compound; symmetry; theory; result; measured
yttrium tungsten oxide (Y5W2O12); C2/m; r2SCAN+U; "energy above hull 26 meV/atom; density 6.63 g/cm³"; -
Al2ZnO4 spinel; Fd-3m; r²SCAN; "energy above hull 0.0 meV/atom; cohesive energy 5.76 eV/atom; density 4.62 g/cm³"; density = 4.62 g/cm³ (gahnite, 298 K, specific gravity)